Calculated properties

the gas-phase ligand exchange IrCl3 + Al(C2H5)3 → Ir(C2H5)Cl2 + Al(C2H5)2Cl by ωB97M-V//ωB97X-D3(BJ) (remark: not checked against measurements; a species has a lower, rearranged form; strong spin-orbit coupling is left out) -> H(products) − H(reactants) at 298 K -191.8 kJ mol⁻¹, ΔG of reaction at 100 °C and 1 bar -194.2 kJ mol⁻¹, ΔG of reaction at 200 °C and 1 bar -195.1 kJ mol⁻¹, ΔG of reaction at 300 °C and 1 bar -196.1 kJ mol⁻¹, ΔG of reaction at 400 °C and 1 bar -197.1 kJ mol⁻¹
the gas-phase silylation YCl3 + SiH2Cl2 → Y(SiHCl2)Cl2 + HCl by ωB97M-V//ωB97X-D3(BJ) (remark: not checked against measurements; a species has a lower isomer; an atom bridges the metal and another atom in the product) -> H(products) − H(reactants) at 298 K 155.3 kJ mol⁻¹, ΔG of reaction at 100 °C and 1 bar 157.2 kJ mol⁻¹, ΔG of reaction at 200 °C and 1 bar 158.2 kJ mol⁻¹, ΔG of reaction at 300 °C and 1 bar 159.0 kJ mol⁻¹, ΔG of reaction at 400 °C and 1 bar 159.9 kJ mol⁻¹
the gas-phase protolysis Al(CH3CH(CH3)O)(CH3)2 + CH3SH → Al(CH3CH(CH3)O)(CH3S)(CH3) + CH4 by CCSD(T)//ωB97X-D3(BJ) -> H(products) − H(reactants) at 298 K -107.1 kJ mol⁻¹
gas-phase reaction between WO2Cl2 and SiCl3 yielding WO2Cl and SiCl4 by abstraction by r2SCAN-D4//ωB97X-D3(BJ) (remark: the same calculation in ωB97M-V missed its lab check on transition metals' reaction enthalpies; strong spin-orbit coupling is left out) -> H(products) − H(reactants) at 298 K 10.5 kJ mol⁻¹
gas-phase ligand exchange WH2Cp2 + SiH2I2 → WHCp2I + SiH3I by r2SCAN-D4//ωB97X-D3(BJ) (remark: not checked against measurements) -> H(products) − H(reactants) at 298 K -3.9 kJ mol⁻¹